Simulation summary

Mo(CO)4* dissociation into Mo(CO)3* and CO* on Mo(110) / rev-vdW-DF2 / d_TS(Mo-C), breaking bond 2.65 Å / imaginary frequency of the transition state (magnitude, rigid slab) 179 cm-1 / net Bader charge of the adsorbate at the transition state -3.37 e / ZPE correction to E_a,fwd -0.03 eV